Computed values

r²SCAN+rVV10 predicts that the band of the rock of CH3 bonded to Si (the highest in wavenumber of 3 such; 3 modes per cell) at the reacting site before the step O-SiMe3* + ZrCp(NMe2)3 → O-Zr(C5H5)(NMe2)2* + SiMe3(NMe2) (earlier: SiMe3(NMe2) binds at O-H and loses NMe2 as HNMe2) on α-cristobalite SiO2(101) with 4.9 single silanols per nm² (1.6 nm² cell) has a relative weight of the specified vibration in the band of 71 %.